{"formula": "full-Heusler Co2MnGe (100) on a cubic BaZrO3 (100) substrate, coincidence cell 2", "xc": "r2SCAN+rVV10", "remark": "this method failed a lab check: work of separation", "work of separation [J/m²]": 2.96}